Hf3NbFe2 (space group P4/mmm); r²SCAN; N(E_F) 0.58 per eV per atom
Co2Ir (space group C2/m); r²SCAN; mean Co Bader volume 10.3 Å^3; mean Ir Bader volume 15.9 Å^3